compound & symmetry & case & method & remark & result & measured \\
\hline
SnBiSbTe4 & - & sheet & DFT-PBE & - & heat of formation -0.21 eV per atom & - \\
Bi4MnGa7O18 & P2, No. 3 & - & PBE+U & - & heat of formation -2.05 eV per atom & - \\
NbS2 & P-3m1, No. 164 & +3% biaxial strain in the (0001) plane, other dimensions held & PBE+D3(BJ) & - & mean distance to the closest neighbouring atom 2.486 Å; distance from niobium to the closest atom in its first coordination shell 2.486 Å; maximum distance from Nb to its first-shell neighbors 2.486 Å & - \\
CuCl & Fm-3m, No. 225 & - & DFT-PBEsol & - & density 5.246 g/cm³; mean distance to the closest neighbouring atom 2.502 Å; a 5.005 Å; mean bond length between the Cu site and its 6 nearest neighbours 2.502 Å & CuCl (nantokite, F-43m): density 4.14 g/cm³ (measured specific gravity) \\
Zr2S3Se & P3m1, No. 156 & - & GLLB-SC & - & directional harmonic mean hole mass ⟨1/mh*⟩⁻¹ 0.388 m₀ & - \\
Au2AgSb & P-6m2, No. 187 & - & PET-OMat-S (machine-learned potential) & without LO-TO splitting & highest Γ-point phonon frequency 151 cm^-1 & - \\
Li2NbBiO6 & R3, No. 146 & +4.5% biaxial strain in the (0001) plane & DFT-PBEsol & - & relative change in the (0001) interplanar spacing -1.220 % & - \\
WMoPt2 & Pm & +4.5% uniaxial strain along [001], other dimensions held & DFT-r2SCAN & - & mean distance to the closest neighbouring atom 2.760 Å; distance from tungsten to the closest atom in its first coordination shell 2.718 Å; maximum distance from W to its first-shell neighbors 3.047 Å & - \\
HfZrO4 & P-4m2 & +3.6% biaxial strain in the (001) plane & GW (G0W0 from PBE) & - & calculated VBM–CBM gap 5.04 eV & - \\
D022 TaPd3 & - & - & DFT-PBE & - & density of electronic states g(E) within roughly 0.4 eV on either side of the Fermi level 0.409 states/eV per atom & - \\
Ba2YBiO6 & P4/mmm, No. 123 & - & DFT (LDA) & doubtful & directional harmonic mean hole mass ⟨1/mh*⟩⁻¹ 0.791 m₀ & - \\
WPI & - & sheet & DFT-HSE06 & doubtful: this k-mesh is coarse for a metal & WF 4.87 eV & - \\
eta-Cu2In & P63/mmc & at 6 GPa & DFT-PBE & - & volume per atom 14.7 Å³/atom & - \\
CaF2 & Fm-3m & +2% biaxial strain in the (001) plane & HSE06@PBE & - & calculated minimum direct band gap 9.147 eV & unstrained CaF2 (fluorite, Fm-3m): smallest direct gap 11.7 eV (single crystal, Γ15-Γ1 interband transition, above exciton peak, reflection spectra) \\
RbLaCuO3 & Imm2, No. 44 & at 2 GPa & PW91 & - & density of electronic states g(E) within roughly 0.2 eV on either side of the Fermi level 0.165 states/eV per atom & - \\
SnGeSe2 & Pmn21, No. 31 & -1.5% biaxial strain in the (010) plane & DFT-r2SCAN & - & calculated VBM–CBM gap 0.27 eV & - \\